[a calculation of effective masses (r2SCAN on HSE06's structure, without spin-orbit coupling)] B1 Li1 S4 Zn2 (space group No. 82): density-of-states mass of the electrons = 0.47 mₑ, density-of-states mass of the holes = 1.91 mₑ, mean hole mass = 0.89 mₑ, electrons' least distance to the next band, among the states near their edge = 0.01 eV, electron mass in the lightest direction = 0.37 mₑ, electron mass in the heaviest direction = 0.68 mₑ
[r2SCAN+rVV10] KBaBi(BO3)2 (space group C2/m): density-of-states mass of the electrons = 1.24 mₑ, density-of-states mass of the holes = 3.26 mₑ, electrons' least distance to the next band, among the states near their edge = 0.55 eV, electron mass in the lightest direction = 0.54 mₑ, electron mass in the heaviest direction = 1.49 mₑ, distance from the electrons' edge to the other spin's = 0.00 eV
[r2SCAN+rVV10] hexagonal dysprosium hydroxide: density-of-states mass of the electrons = 0.57 mₑ, density-of-states mass of the holes = 1.38 mₑ, electrons' least distance to the next band, among the states near their edge = 1.85 eV, electron mass in the lightest direction = 0.55 mₑ, electron mass in the heaviest direction = 0.61 mₑ, distance from the electrons' edge to the other spin's = 0.00 eV
[r2SCAN+rVV10] B4 Ga3 O12 Tl1 (space group No. 167): density-of-states mass of the electrons = 0.66 mₑ, density-of-states mass of the holes = 2.93 mₑ, electrons' least distance to the next band, among the states near their edge = 1.03 eV, electron mass in the lightest direction = 0.54 mₑ, electron mass in the heaviest direction = 1.09 mₑ, distance from the electrons' edge to the other spin's = 0.00 eV
[a calculation of effective masses (r2SCAN on HSE06's structure, without spin-orbit coupling)] Be1 Mg1 N4 Si2 (space group No. 7): density-of-states mass of the electrons = 0.50 mₑ, density-of-states mass of the holes = 1.83 mₑ, mean hole mass = 1.61 mₑ, electrons' least distance to the next band, among the states near their edge = 0.52 eV, electron mass in the lightest direction = 0.46 mₑ, electron mass in the heaviest direction = 0.59 mₑ
[r²SCAN] silicon carbide (SiC) (space group No. 136): density-of-states mass of the electrons = 0.58 mₑ, density-of-states mass of the holes = 1.81 mₑ, electrons' least distance to the next band, among the states near their edge = 2.35 eV, electron mass in the lightest direction = 0.34 mₑ, electron mass in the heaviest direction = 0.45 mₑ, distance from the electrons' edge to the other spin's = 0.00 eV [lab value: SiC (α, P63mc): electron mass 0.6 m_e (averaged effective mass)]
[r2SCAN+rVV10] gallium arsenate (GaAsO4) (space group No. 63): density-of-states mass of the electrons = 0.32 mₑ, density-of-states mass of the holes = 2.92 mₑ, electrons' least distance to the next band, among the states near their edge = 2.66 eV, electron mass in the lightest direction = 0.28 mₑ, electron mass in the heaviest direction = 0.38 mₑ, distance from the electrons' edge to the other spin's = 0.00 eV
[r2SCAN+rVV10] Cs3Tb2Te2BrCl4 (space group Pmmn): density-of-states mass of the electrons = 1.57 mₑ, density-of-states mass of the holes = 3.19 mₑ, electrons' least distance to the next band, among the states near their edge = 0.00 eV, electron mass in the lightest direction = 0.34 mₑ, electron mass in the heaviest direction = 47.73 mₑ, distance from the electrons' edge to the other spin's = 0.00 eV
[r2SCAN+rVV10] DyAlO3 (space group Pnma): density-of-states mass of the electrons = 2.92 mₑ, density-of-states mass of the holes = 3.67 mₑ, electrons' least distance to the next band, among the states near their edge = 0.17 eV, electron mass in the lightest direction = 0.95 mₑ, electron mass in the heaviest direction = 4.25 mₑ, distance from the electrons' edge to the other spin's = 0.00 eV
[r2SCAN+rVV10] H6 Mo1 O6 Y6 (space group No. 148): density-of-states mass of the electrons = 1.36 mₑ, density-of-states mass of the holes = 12.17 mₑ, electrons' least distance to the next band, among the states near their edge = 0.90 eV, electron mass in the lightest direction = 0.48 mₑ, electron mass in the heaviest direction = 2.32 mₑ, distance from the electrons' edge to the other spin's = 0.00 eV
[r²SCAN] Mg2 O3 Zn1 (space group No. 12): density-of-states mass of the electrons = 0.33 mₑ, density-of-states mass of the holes = 3.21 mₑ, electrons' least distance to the next band, among the states near their edge = 3.74 eV, electron mass in the lightest direction = 0.33 mₑ, electron mass in the heaviest direction = 0.34 mₑ, distance from the electrons' edge to the other spin's = 0.00 eV
[r2SCAN+rVV10, without spin-orbit coupling, at 300 K] arsenic(III) sulfide (As2S3) (space group No. 206): density-of-states mass of the electrons = 1.91 mₑ, density-of-states mass of the holes = 12.62 mₑ
[r2SCAN+rVV10] rock-salt CsF (space group Fm-3m): density-of-states mass of the electrons = 1.36 mₑ, density-of-states mass of the holes = 7.26 mₑ, electrons' least distance to the next band, among the states near their edge = 2.33 eV, electron mass in the lightest direction = 0.59 mₑ, electron mass in the heaviest direction = 0.59 mₑ, distance from the electrons' edge to the other spin's = 0.00 eV
[r²SCAN] MgGa2SiN4 (space group I-42m): density-of-states mass of the electrons = 0.28 mₑ, density-of-states mass of the holes = 1.90 mₑ, electrons' least distance to the next band, among the states near their edge = 0.56 eV, electron mass in the lightest direction = 0.27 mₑ, electron mass in the heaviest direction = 0.31 mₑ, distance from the electrons' edge to the other spin's = 0.00 eV
[r²SCAN] O4 Si1 Sn1 (space group No. 141): density-of-states mass of the electrons = 0.30 mₑ, density-of-states mass of the holes = 2.99 mₑ, electrons' least distance to the next band, among the states near their edge = 1.94 eV, electron mass in the lightest direction = 0.30 mₑ, electron mass in the heaviest direction = 0.32 mₑ, distance from the electrons' edge to the other spin's = 0.00 eV
[r2SCAN+rVV10] Cs3 I4 In1 (space group No. 229): density-of-states mass of the electrons = 1.97 mₑ, density-of-states mass of the holes = 2.03 mₑ, electrons' least distance to the next band, among the states near their edge = 0.46 eV, electron mass in the lightest direction = 0.41 mₑ, electron mass in the heaviest direction = 0.41 mₑ, distance from the electrons' edge to the other spin's = 0.00 eV
[r2SCAN, without spin-orbit coupling, at 300 K] Sn12Ge11TeO48 (space group P2/m): density-of-states mass of the electrons = 0.65 mₑ, density-of-states mass of the holes = 4.52 mₑ
[r²SCAN] Li3Cu2Al5S10 (space group P21): density-of-states mass of the electrons = 0.35 mₑ, density-of-states mass of the holes = 7.22 mₑ, electrons' least distance to the next band, among the states near their edge = 0.26 eV, electron mass in the lightest direction = 0.30 mₑ, electron mass in the heaviest direction = 0.47 mₑ, distance from the electrons' edge to the other spin's = 0.00 eV
[r2SCAN, without spin-orbit coupling, at 300 K] wurtzite beryllium telluride: density-of-states mass of the electrons = 1.41 mₑ, density-of-states mass of the holes = 0.96 mₑ
[r2SCAN+rVV10] As2 Mg1 O10 Ti2 (space group No. 14): density-of-states mass of the electrons = 9.37 mₑ, density-of-states mass of the holes = 7.20 mₑ, electrons' least distance to the next band, among the states near their edge = 0.00 eV, electron mass in the lightest direction = 5.58 mₑ, electron mass in the heaviest direction = 12.72 mₑ, distance from the electrons' edge to the other spin's = 0.00 eV
[r2SCAN+rVV10, without spin-orbit coupling, at 300 K] As2S9 (space group C2221): density-of-states mass of the electrons = 1.48 mₑ, density-of-states mass of the holes = 7.69 mₑ
[r2SCAN+rVV10] Cu1 Nb1 O3 (space group No. 12): density-of-states mass of the electrons = 11.79 mₑ, density-of-states mass of the holes = 18.83 mₑ, electrons' least distance to the next band, among the states near their edge = 0.40 eV, electron mass in the lightest direction = 1.54 mₑ, distance from the electrons' edge to the other spin's = 0.00 eV, electrons' distance to the next band at their edge = 0.68 eV
[r2SCAN+rVV10] calcite-type indium borate (space group No. 167): density-of-states mass of the electrons = 0.46 mₑ, density-of-states mass of the holes = 6.30 mₑ, electrons' least distance to the next band, among the states near their edge = 3.39 eV, electron mass in the lightest direction = 0.39 mₑ, electron mass in the heaviest direction = 0.64 mₑ, distance from the electrons' edge to the other spin's = 0.00 eV
[a calculation of effective masses (r2SCAN on HSE06's structure, without spin-orbit coupling)] alpha-BiB3O6 (space group C2): density-of-states mass of the electrons = 0.98 mₑ, density-of-states mass of the holes = 4.17 mₑ, mean hole mass = 2.10 mₑ, electrons' least distance to the next band, among the states near their edge = 1.55 eV, electron mass in the lightest direction = 0.71 mₑ, electron mass in the heaviest direction = 1.36 mₑ
[r2SCAN+rVV10] K1 Na2 Nb1 S4 (space group No. 114): density-of-states mass of the electrons = 1.63 mₑ, density-of-states mass of the holes = 2.98 mₑ, electrons' least distance to the next band, among the states near their edge = 0.03 eV, electron mass in the lightest direction = 1.09 mₑ, electron mass in the heaviest direction = 2.31 mₑ, distance from the electrons' edge to the other spin's = 0.00 eV
[r2SCAN+rVV10] ScSbO4 (space group I41md): density-of-states mass of the electrons = 0.37 mₑ, density-of-states mass of the holes = 1.82 mₑ, electrons' least distance to the next band, among the states near their edge = 1.71 eV, electron mass in the lightest direction = 0.32 mₑ, electron mass in the heaviest direction = 0.41 mₑ, distance from the electrons' edge to the other spin's = 0.00 eV
[r²SCAN] Be1 O2 Zn1 (space group No. 122): density-of-states mass of the electrons = 0.38 mₑ, density-of-states mass of the holes = 2.18 mₑ, electrons' least distance to the next band, among the states near their edge = 2.90 eV, electron mass in the lightest direction = 0.38 mₑ, electron mass in the heaviest direction = 0.41 mₑ, distance from the electrons' edge to the other spin's = 0.00 eV
[r²SCAN] Al1 Ga3 O16 Sm4 Sr4 (space group No. 8): density-of-states mass of the electrons = 0.69 mₑ, density-of-states mass of the holes = 15.52 mₑ, mean hole mass in r2SCAN = 11.04 mₑ, electrons' least distance to the next band, among the states near their edge = 0.22 eV, electron mass in the lightest direction = 0.58 mₑ, electron mass in the heaviest direction = 0.98 mₑ
[r²SCAN] pyrochlore yttrium pyrogermanate: density-of-states mass of the electrons = 0.34 mₑ, density-of-states mass of the holes = 11.00 mₑ, electrons' least distance to the next band, among the states near their edge = 1.41 eV, electron mass in the lightest direction = 0.35 mₑ, electron mass in the heaviest direction = 0.35 mₑ, distance from the electrons' edge to the other spin's = 0.00 eV
[r2SCAN, at 300 K] Ga2 S3 Se1 Sr1 (space group No. 70): density-of-states mass of the electrons = 0.95 mₑ, density-of-states mass of the holes = 2.02 mₑ
[r²SCAN] Al2 Cu1 Na1 S4 (space group No. 7): density-of-states mass of the electrons = 0.28 mₑ, density-of-states mass of the holes = 8.44 mₑ, electrons' least distance to the next band, among the states near their edge = 0.69 eV, electron mass in the lightest direction = 0.24 mₑ, electron mass in the heaviest direction = 0.33 mₑ, distance from the electrons' edge to the other spin's = 0.00 eV
[r²SCAN] Li1 Na1 Te1 (space group No. 62): density-of-states mass of the electrons = 0.24 mₑ, density-of-states mass of the holes = 1.29 mₑ, mean hole mass in r2SCAN = 0.85 mₑ, electrons' least distance to the next band, among the states near their edge = 0.61 eV, electron mass in the lightest direction = 0.24 mₑ, electron mass in the heaviest direction = 0.24 mₑ